{"compound": "ferroelectric LiNbO3", "space_group": "R3c", "system": "Pt on Li's site", "method": "r²SCAN", "remark": "the spin is unsure", "μ_Pt in the PAW sphere at defect charge state q = +5 [Bohr magnetons]": 0.59, "μ_Pt in the PAW sphere at defect charge state q = +4 [Bohr magnetons]": 0.35, "μ_Pt in the PAW sphere at defect charge state q = -2 [Bohr magnetons]": 0.00}